Calculated properties

We ran r2SCAN+rVV10 on the reaction O-Nb(OEt)4* + H2O → O-Nb(OH)(OEt)3* + EtOH (co-reactant's ligand exchange; following O-H* + Nb(OEt)5 → O-Nb(OEt)4* + EtOH; the grafted Nb is bonded to one O and one OH of the surface) on α-cristobalite SiO2(101) with 4.9 single silanols per nm² (1.63 nm² cell) and found that its slab HOMO energy vs. vacuum before reaction is -6.60 eV, its vacuum-referenced LUMO level of the slab prior to the reaction is -2.37 eV and its change in outward dipole moment per cell from the initial surface to the transition state is 0.08 e Å.